First-principles data

[r2SCAN+rVV10] NH2/NH-terminated β-Si3N4(0001) (6.0 and 6.0 nm⁻², respectively), reaction N-SiH2(NMe2)* + NH3 → N-SiH2(NH2)* + HNMe2 (co-reactant's ligand exchange; following N-H* + SiH2(NMe2)2 → N-SiH2(NMe2)* + HNMe2; the grafted Si is bonded to one NH of the surface), computational cell spanning 1.50 nm^2: length of the newly formed Si–N bond in the product = 1.73 Å
[r2SCAN ΔSCF on r2SCAN+rVV10 geometries] (-111)-oriented monoclinic HfO2 after surface hydroxylation (2.3 × 10¹⁴ terminal and 2.3 × 10¹⁴ bridging OH groups/cm²), C atom (in C5H12CuSi; bonded to 3 H and Si; one of 3 alike) of the adsorbed product of the step O-H* + Cu(hfac)(vtms) → O-Cu(vtms)* + Hhfac (vtms = vinyltrimethylsilane), at a coverage of 0.76/nm² (remark: not checked against measurements; the product may have lower forms): core-level C 1s binding-energy shift (relative to C bonded to 3 H and Si in gaseous Cu(hfac)(vtms)) = -0.44 eV, initial-state part of the C 1s shift (relative to C bonded to 3 H and Si in gaseous Cu(hfac)(vtms)) = 0.26 eV, final-state (screening) part of the C 1s shift (relative to C bonded to 3 H and Si in gaseous Cu(hfac)(vtms)) = -0.70 eV
[transition-state theory on PBEsol with r2SCAN+rVV10's prefactor] a single Mn adatom at an A step (with a square microfacet) of Al(111) (remark: the same calculation in r2SCAN+rVV10 missed its lab check on barriers; the adatom is metastable, as it's lower once it enters or rearranges the surface; only a scale, as the barrier is under 3 kT): terrace hopping rate per path at 25 °C = 1.1e+11 s⁻¹, terrace hopping rate per path at 100 °C = 2e+11 s⁻¹, terrace hopping rate per path at 250 °C = 4e+11 s⁻¹, terrace hopping rate per path at 400 °C = 5.8e+11 s⁻¹
[r2SCAN] elemental silicon (Fd-3m, #227), perfect 60° dislocation with an interstitial Ca at its core,, Burgers vector 1/2⟨110⟩, line along ⟨110⟩, glide plane (111), core structure: glide set, with a 5/7 ring and its core atoms paired along the line, one defect per 15.4 Å of line (remark: this method missed its lab check): E_b to the dislocation (E_b > 0 attractive), E_F − E_VBM = 0.21 eV = 2.92 eV, E_b to the dislocation (E_b > 0 attractive), E_F − E_VBM = 0.34 eV = 2.92 eV
[harmonic transition-state theory on optB88-vdW//rev-vdW-DF2] decomposition of WOF4* to WOF3* + F* over silicon-terminated tetragonal WSi2(112) with preadsorbed tungsten (18.5 atoms/nm²), periodic surface cell of 1.24 square nanometres (remark: the same calculation in rev-vdW-DF2 missed its lab check on clean surfaces' barriers; the layer is metastable; only an estimate, as no saddle converged; may be too fast, as any rise to the separated fragments isn't counted): common logarithm of the reaction probability per molecule striking the surface from the gas at 300 °C = 0.0
[HSE06 ΔSCF] amorphous InGaZnO4 with an amorphous Al2O3 overlayer, Al atom (bonded to 5 O at 1.83 to 1.93 Å and 1 F at 2.08 Å; bonded to the added F; 1.2 Å into the amorphous Al2O3 from the interface) at W on Ga's site with added F (charge +2; at the interface) in a stack (remark: atoms' shifts narrowly missed their lab check; one small model of the interface; includes a wider rearrangement of the stack; atoms move off their sites; the frozen core made Al's shifts 12% off in test molecules): Al 2p CLS vs. mean BE inside defect-free a-Al2O3 = 0.56 eV
[ωB97M-V/SMD//B3LYP-D4] intermediate 2 of the aqueous Si(NH2)2(OH)-NHSiH3 + HF2⁻ reaction (silicon nitride cluster model, Si–N cleavage), 6 further explicit waters, etchant at 1 mol/L, associative path; at this point: adduct: Si-N Wiberg bond order (bond to the leaving group) = 0.51, IAO-derived charge of the silicon center = 1.78 e, IAO charge on the leaving N = -0.97 e, Wiberg index of the Si–F bond just formed = 0.49
[PBEsol] sphalerite-structure Al0.67Sc0.33N:(Ca,Hf) with 8.33 at.% Ca and 8.33 at.% Hf relative to all cations, no applied stress, one SQS realization with cell contents Al24Sc16Hf4Ca4N48 (remark: not checked against measurements): ΔE vs. wurtzite (B4) = 133.9 meV per formula unit
[r2SCAN-D4//ωB97X-D3(BJ)] the gas-phase ligand exchange MoH2(EtCp)2 + SiH2Cl2 → MoH(EtCp)2Cl + SiH3Cl (remark: not checked against measurements): ΔH_r(T = 298 K) = 28.2 kJ mol⁻¹
[transition-state theory on r2SCAN+rVV10] a-InGaZnO4, reaction Ga-O + NH3 → Ga-NH2 + H-O of one molecule with one Ga-O bond, attack at Ga with 4 O nearest neighbors, breaking a typical 1.84 Å bond to O, which has 2 Ga and 1 Zn neighbors and bond angles of 118° and 122° with that bond (remark: not checked against measurements; a learned potential made the glass; other bonds change too; the search is unsure in glasses with a metal; rough, as the saddle's unstable mode wasn't resolved; the attacked bond doesn't fully break; no tunnelling or back reaction): common logarithm of the rate per bond in s⁻¹ at sorption equilibrium with 1 bar of gas at 400 °C = -11.2, common logarithm of the rate per bond in s⁻¹ at sorption equilibrium with 1 bar of gas at 900 °C = -4.3
[r2SCAN] Al3 Cu2 (P-3m1, #164), freestanding 0.61 nm thick membrane with (11-20) surface orientation, made, 3-atomic-layer-thick film: density of states at the Fermi level = 0.268 states/(eV atom)
[PBEsol on HSE06 geometries] monoclinic zirconium(IV) oxide (P21/c, #14), (F_O + Y_Zr) complex, charge +1, spin 1/2, on the O site with 3 Zr at a mean 2.09 Å, about C1 symmetry, nucleus: Zr with 7 O at 2.05 to 2.28 Å, 2.18 Å from the atom with the most spin: quadrupolar coupling constant of ⁹¹Zr = 15.8 MHz, local spin population from Voronoi analysis = -0.011 electrons